First-principles data

CdBeTe2 (space group Pna21, no. 33)
functional: r2SCAN
incompressibility: 49 GPa

Na2CdTe2 (space group Ibam, no. 72)
functional: r2SCAN+rVV10
incompressibility: 22 GPa

CuAlSn2P4 (space group I-4, no. 82)
functional: r2SCAN+rVV10
incompressibility: 83 GPa

Li2PtSi (space group F-43m, no. 216)
functional: r2SCAN
incompressibility: 110 GPa

AgBi11Ta4O28 (space group P1, no. 1)
functional: r2SCAN
incompressibility: 93 GPa

NaAg2AlF6 (space group P21/c)
functional: r2SCAN+rVV10
incompressibility: 72 GPa

VNi2Be (space group P63/mmc, no. 194)
functional: PBEsol
incompressibility: 202 GPa

La3Ir2Cu (space group Pnma, no. 62)
functional: r2SCAN
incompressibility: 66 GPa

CaMgGe2O6 (space group C2/c, no. 15)
functional: r2SCAN
incompressibility: 106 GPa

Sr3V5O12 (space group Ia-3d, no. 230)
functional: r2SCAN+U
incompressibility: 129 GPa

RbKNb2Te4 (space group P-3m1, no. 164)
functional: r2SCAN+rVV10
incompressibility: 49 GPa

marcasite ruthenium diphosphide
functional: r2SCAN
incompressibility: 200 GPa

Ni6RuAl5Si3 (space group R3m)
functional: r2SCAN
incompressibility: 182 GPa

CaSmHf3N5 (space group P63mc, no. 186)
functional: r2SCAN
incompressibility: 204 GPa

Cs2InGaSe4 (space group C2)
functional: r2SCAN
incompressibility: 13 GPa

Ni2GeSb (space group Pmma)
functional: r2SCAN
incompressibility: 139 GPa